First-principles data

Hf3ZrO6 (Cmm2), (021) facet by LDA → γ_surf 1.88 J/m2
Y2CuO4 (Cmce), (311) facet by r2SCAN+U+rVV10 → γ_surf 1.31 J/m2